DFT results

Task: estimate the PBE result for silver-site indium (next to 2 Ag, 2 Cu, 4 Ni and 4 Sn) in AgCuNiSn (#6) (12.5% In).
Answer: D(E) averaged from about 0.4 eV below to about 0.4 eV above E_F 0.427 states/eV per atom

Task: estimate the rev-vdW-DF2 result for a 2D sheet of tellurobismuthite (bismuth(III) telluride) (2 layers).
Answer: CBM depth below vacuum 4.71 eV
In the lab, Bi2Te3 (R-3m) shows an electron affinity of 5.2 eV.

Task: estimate the PBE+D3(BJ) result for tungsten-site chromium (next to 6 Se) in WSSe (#187) (1 in 12) (remark: doubtful).
Answer: a 3.208 angstrom, unit-cell edge length c 24.89 angstrom, doped-site bond distance d_avg, averaged over the 6 nearest neighbours 2.440 angstrom and lattice volume change on a per-atom basis -0.708 %

Q: What does r2SCAN give for Sr2MnO4 (#139) (remark: not the ground state)?
A: The maximum spin magnetic moment on a single atom is 2.767 Bohr magnetons.
In the lab, it shows an ordered moment of 2.42 μB (K2NiF4 type, for Mn, along c, neutron diffraction).

Q: What does revTPSS give for zinc-blende Si0.5Ge0.5(110) (#216) (9.8 Å film, hydrogen-capped)?
A: The IP is 4.59 eV.

Q: What does PBE+D3(BJ) give for a 2D sheet of HfSTe (#12) (1 layer) (remark: doubtful)?
A: The D(E) averaged from about 0.2 eV below to about 0.2 eV above E_F is 0.153 states/eV per atom.

Task: estimate the r2SCAN result for ordered ZrSe1.25S0.75 (#1).
Answer: ΔE_f -1.57 eV per atom

Q: What does PBEsol give for gamma-ZrH (P42/mmc)?
A: The D(E) averaged from about 0.4 eV below to about 0.4 eV above E_F is 0.555 states/eV per atom.

Q: What does PBE give for a neutral Al vacancy in InAlPAs (R3m) (28-atom cell)?
A: The mean outward relaxation of the nearest neighbours around the defect is -0.108 angstrom and the largest displacement of a host atom is 0.606 angstrom.

Task: estimate the r2SCAN+rVV10 result for CoPtGeSi(100) (#31) (8.7 Å film).
Answer: work function Φ 4.89 eV

Q: What does PBEsol give for the (110) surface of CoNiAl2 (P4/mmm) (8.0 Å film)?
A: The γ_surf is 2.05 J/m2.

Q: What does PBE give for NbWCN(11-20) (#156) (4.4 Å film)?
A: The γ_surf is 3.20 J/m2.

Task: estimate the PBEsol result for gold-site cadmium (next to 4 Bi and 8 Pd) in Pd6Au3In2Bi (#69) (1 in 6).
Answer: a 6.059 angstrom, unit-cell parameter b 6.064 angstrom, unit-cell edge length c 22.12 angstrom, doped-site bond distance d_avg, averaged over the 12 nearest neighbours 2.939 angstrom and lattice volume change on a per-atom basis 0.745 %

Q: What does PBE give for P substituting for C (site 4 of 6) in SnSi5C6 (Cm) (1 in 12)?
A: The a is 16.74 angstrom, the unit-cell parameter b is 3.243 angstrom, the unit-cell edge length c is 5.302 angstrom, the doped-site bond distance d_avg, averaged over the 4 nearest neighbours is 2.251 angstrom and the lattice volume change on a per-atom basis is 5.063 %.

Task: estimate the PBEsol result for the (111) surface of Cu2O (Pn-3m) (12.2 Å film).
Answer: γ_surf 0.91 J/m2

Q: What does PBE+D3(BJ) give for neutral antisite phosphorus on the aluminum sublattice in ordered AlP0.5As0.5 (#166) (52-atom cell)?
A: The D(E) averaged from about 0.4 eV below to about 0.4 eV above E_F is 0.314 states/eV per atom.

Q: What does HSE06 give for a (010) film of Y3Sc2InN6 (about 7 Å thick ({110} on the underlying tetragonal axes), with Al for the outermost Y) (remark: doubtful: the step to a band edge, which was taken from another method's bands, may not hold here)?
A: The theoretical lowest direct bandgap is 1.058 eV.

Task: estimate the PBE+D3(BJ) result for a 2D sheet of WMoS2Te2 (#8) (1 layer).
Answer: ΔE_f -0.39 eV per atom

Q: What does r2SCAN give for Ta2VC3(001) (#71) (9.3 Å film)?
A: The D(E) averaged from about 0.2 eV below to about 0.2 eV above E_F is 0.479 states/eV per atom.

Task: estimate the PET-MAD-S 1.6 (machine-learned potential) result for PbSnSTe (#160).
Answer: ΔE_f -0.45 eV per atom

Task: estimate the PBEsol result for a (0001)-oriented slab of CrSn2 (about 7 Å thick, with Mo for the outermost Cr) (remark: doubtful).
Answer: degree of spin polarisation around E_F -12.79 %

Task: estimate the RPBE result for gallium-site titanium (site 1 of 5) in Ga5AlAs6 (#156) (1 in 15).
Answer: total spin moment m_s of the cell 0.992 Bohr magnetons and maximum spin magnetic moment on a single atom 0.834 Bohr magnetons

Q: What does LDA give for a neutral Pb vacancy in PbTiO3 (P4mm) (30-atom cell, from the pure elements)?
A: The defect formation enthalpy ΔH_f is 4.35 eV.

Task: estimate the r2SCAN+D3(BJ) result for sulfur-site arsenic in MoSTe (#160) (8.33% As).
Answer: a 3.368 angstrom, unit-cell edge length c 19.22 angstrom, doped-site bond distance d_avg, averaged over the 3 nearest neighbours 2.536 angstrom and lattice volume change on a per-atom basis -0.486 %